DFT results

amorphous SiO2 with 4.1 OH/nm², bis(ethylbenzene)molybdenum adsorbed on a full inhibitor layer of trimethoxy(propyl)silane (bound by Si(nPr)(OMe)3 + H* → SiC5H13O2* + CH4O; 2.8 per nm²), lateral cell area: 1.45 nm² / transition-state theory on HSE06-D3(BJ)//r²SCAN+rVV10 (remark: not checked against measurements; one patch of a glass that a learned potential made; the slab has a lower form; with estimated vibrations) / activation energy of non-dissociative desorption at 250 °C (Arrhenius): 0.61 eV / log10(k_des/s⁻¹) for molecular desorption at 150 °C: 11.1 / log10(k_des/s⁻¹) for molecular desorption at 250 °C: 12.6